First-principles data

hexagonal AuZr$_{4}$GeC$_{2}$ [P$\bar{6}$m2] by r2SCAN -> absorptive part of the interband relative permittivity at 3 eV 12, absorptive part of the interband relative permittivity at 5 eV 7.8